Computed values

We ran DFT-LDA on the (11-20) Ge4Si3C surface [R3m, no. 160] (5.6-Å-thick slab) (remark: doubtful: it includes the strain energy of another functional's geometry) and found that its surface energy σ is 0.90 J m-2.
When the (11-20) surface of InGaNAs [R3m] (7.4 Å film) is calculated with GGA-PBE, the surface energy σ is -0.10 J m-2.
When NiFe2Ru [P4/mmm, no. 123] is calculated with PET-OMat-S (machine-learned potential), the Hill-averaged shear modulus GH is 52.92 GPa, the Young's modulus E in the Hill approximation is 143.2 GPa, the c11 is 195.2 GPa, the c12 is 170.0 GPa, the c13 is 134.3 GPa and the c33 is 201.9 GPa.
When TaCrC2 [R-3m, no. 166] is calculated with PW91, the net magnetization is 0.45 μ_B/atom.